DFT results

Task: estimate the RPBE//r2SCAN+rVV10 result for the reaction Hf(CH3)4* → Hf vacancy + Hf(CH3)4(g) at a top Hf atom (originally bonded to 4 O and 3 Cl) on Cl-terminated m-HfO2(-111) (9.2 Cl nm⁻²) (in-plane supercell area: 1.31 nm2) (remark: not checked against measurements; includes the strain of a crowded layer; may include a rearrangement of the surface).
Answer: etch product desorption energy -0.54 eV

Task: estimate the r2SCAN molecular dynamics result for one impact of a neutral 25 eV Cl atom on adsorbate-free buckled-dimer Si(100)-p(2×2) surface (normal incidence, aimed 0.1 Å from the topmost Si atom, impact parameters 0.10 Å to top-layer Si and 1.82 Å to Si lying 1.4 Å below the top, slab temperature 0 K, depth measured from the topmost host atom (negative above it)) (remark: one trajectory, not a mean).
Answer: projectile depth at 64.4 fs -0.67 angstrom, projectile depth at 93.5 fs -0.10 angstrom, projectile depth at 169.3 fs 0.65 angstrom, projectile depth at 253.2 fs 0.42 angstrom, projectile depth at 295.9 fs 0.00 angstrom and projectile depth at 379.3 fs -0.33 angstrom

Q: What does r2SCAN+rVV10 give for the coincidence interface of Al-terminated θ-CuAl2(001) with N-terminated WC-type TaN(0001) (matched at 3:15 surface cells, rotated by 15°, TaN strained by 0.1% and -3.7%) (remark: the same calculation in r2SCAN missed its lab check; an idealized interface; the partner is strained, as a thick film wouldn't be; a lower structure may exist; the parted face is only metastable)?
A: The work of adhesion of the interface is 5.50 J/m^2 and the W_sep, each face keeping its interfacial atoms is 6.03 J/m^2.

Task: estimate the DFT (r2SCAN) result for an In atom (with a share of the trapped electrons; neighbours O at 2.12, 2.13, 2.27, 2.48 and 2.52 Å; nearest metal In at 2.98 Å; 3.8 Å from the defect) at interstitial H (charge -1; as a hydroxyl; nearest metals In at 2.6 Å, In at 2.8 Å, In at 2.8 Å, In at 2.9 Å and Ga at 3.0 Å) in amorphous In-Ga mixed oxide with a molar In-to-Ga ratio of 3:1 (remark: a learned potential made the glass; the structure isn't a minimum in HSE06; it may ionize in a larger cell; metals trap two of the electrons, and in HSE06 such forms are almost never as stable as charge +1; includes a lasting rearrangement of the glass).
Answer: increase in s-electron count within the atomic sphere relative to the same atom without the defect 0.10